Computed values

the reaction SiH3F* → SiH3* + F* on Ir(100) was studied in optB88-vdW//rev-vdW-DF2 (remark: the same calculation in rev-vdW-DF2 missed its lab check; it probably has a faster way to split; only an estimate, as no saddle converged; a reactant or product has no intact minimum), where its E_TS − E(gas-phase reactant) equals -0.22 eV.
the reaction Rh(acac)(CO)₂* → Rh(CO)₂* + acac* on Rh(111) precovered with 6.4 CH₃ per nm² (1.57 nm² cell, acac: acetylacetonate) was studied in r2SCAN+rVV10//rev-vdW-DF2 (remark: the same calculation in rev-vdW-DF2 missed its lab check on clean surfaces' barriers; any barrier to entering the layer is left out; DFT didn't follow the whole path; the slab's lower magnetic state isn't used), where its E_TS − E(gas-phase reactant) equals -0.31 eV.
the reaction Co(CH2CHCH2)(CO)3* → Co(CH2CHCH)(CO)3* + H* on Si-terminated CoSi2(111) precovered with 6.1 Co per nm² (1.49 nm² cell) was studied in rev-vdW-DF2 (remark: this method missed its lab check on clean surfaces' barriers; further bonds break past the saddle), where its E_TS − E(gas-phase reactant) equals -1.49 eV.
BH₃* dissociation to BH₂* + H* on O/Ru(0001) with 11.8 O atoms/nm² (1.02 nm² cell) was studied in rev-vdW-DF2 (remark: this method missed its lab check on clean surfaces' barriers; any barrier to entering the layer is left out), where its E_TS − E(gas-phase reactant) equals -1.31 eV.